Calculated properties

rSCAN predicts that Tl₂ZrCl₄IBr (space group Cm) (remark: doubtful: it includes the strain energy of another functional's geometry) has an enthalpy of mixing ΔH_mix from the C2/m end members Tl₂ZrCl₄Br₂ and Tl₂ZrCl₄I₂ of 2.555 meV atom⁻¹.